First-principles data

CF₂ adsorbed on amorphous SiO₂ with 4.1 F per nm², coverage 0.69 × 10¹⁴ cm⁻², molecular state | HSE06-D3//r2SCAN+rVV10 (remark: not checked against measurements; one small patch, and a learned potential made the glass; the surface is metastable, as it has a lower form; at best metastable, as a reacted form is lower in r2SCAN+rVV10) | binding energy to the surface (negative if bound): -0.26 eV
wurtzite gallium nitride [P6₃mc], calcium dopant on a gallium site, defect charge -1, conc. 1E20 cm-3, w/o free-carrier scattering, directional avg. | PBEsol (partly with r2SCAN force constants) + T-matrix and Boltzmann transport (remark: the same calculation in r2SCAN missed its lab check on dopants that give free carriers; the defect's scattering is probably a little low) | lattice contribution to the thermal conductivity at 200 K: 182 W/m·K | lattice contribution to the thermal conductivity at 400 K: 101 W/m·K | lattice contribution to the thermal conductivity at 600 K: 70.8 W/m·K
one Pt atom on a substrate-free GaSe single layer with an isolated Se vacancy in the uppermost Se plane | rev-vdW-DF2 on r2SCAN+rVV10 geometries (remark: not checked against measurements; the path crosses beside the opening; a trap on the path costs more to leave; from below, a trap on the path costs more to leave) | penetration barrier from above, relative to the landing site: 2.83 eV | Eb(bottom→top) through the sheet, referenced to the landing site: 0.26 eV
the gas-phase dissociation MoO2(acac)2⁺ → MoO(acac)2 + O⁺, acac: acetylacetonato | ωB97M-V//ωB97X-D3(BJ) (remark: not checked against measurements; far from the other functionals) | ΔE of dissociation at 0 K: 10.67 eV
pristine W(110), ordered monolayer of the sulfonic acid C4H10O3S (R-SO3H → RSO3* + ½ H2, R = butyl) | rev-vdW-DF2 (remark: not checked against measurements; a small difference, which magnifies errors) | differential reaction energy per molecule from 3.54 to 4.04 molecules/nm² (negative = favorable): -3.1 eV | differential reaction energy per molecule from 4.04 to 4.72 molecules/nm² (negative = favorable): -3.0 eV
the reaction CH2CHCH2O* → CH2CHCH2* + O* on Rh(111) | rev-vdW-DF2 (remark: not checked against measurements) | reaction energy for separately adsorbed reactants and products: -0.72 eV
gas-phase ion-pair formation e⁻ + SiMe3(OtBu) → SiMe2(OtBu)⁺ + CH3⁻ + e⁻ | PBE0-D3(BJ)//ωB97X-D3(BJ) (remark: not checked against measurements) | thermodynamic threshold (T = 0 K): 9.65 eV
amorphous HfF₄, reaction Hf* + 4 F* + 2 HNMe2(g) → Hf vacancy + HfF2(NMe2)2(g) + 2 HF(g) at a top Hf atom (originally bonded to 6 F), periodic surface cell, 1.39 nm² in area | r2SCAN+rVV10 (remark: this method missed its lab check on which materials etch; one site of one small amorphous model) | energy change of the overall reaction per etched atom: 5.25 eV